Computed values

compound; symmetry; case; method; remark; result
SiC; F4̄3m; Si_C at the Si core of the 90° Shockley partial dislocation, Burgers vector 1/6⟨112⟩, line along ⟨110⟩, glide plane (111), core structure: glide set, with the double-period reconstruction, one defect per 12.3 Å of line; HSE06 on r2SCAN geometries; the same calculation in r2SCAN missed its lab check in Si; "segregation energy to the dislocation with EF at VBM + 0.64 eV, sign chosen so that positive means attraction 3.18 eV; segregation energy to the dislocation with EF at VBM + 2.23 eV, sign chosen so that positive means attraction 2.34 eV"
Si; Fd3̄m; Ru dopant on the Si lattice site at the Shockley partial with 90° between its line and Burgers vector, Burgers vector 1/6⟨112⟩, line along ⟨110⟩, glide plane (111), core structure: glide set, with the single-period reconstruction, one defect per 15.4 Å of line; r2SCAN; this method missed its lab check; "segregation energy to the dislocation with EF at VBM + 0.08 eV, sign chosen so that positive means attraction 0.61 eV; segregation energy to the dislocation with EF at VBM + 0.59 eV, sign chosen so that positive means attraction 0.86 eV"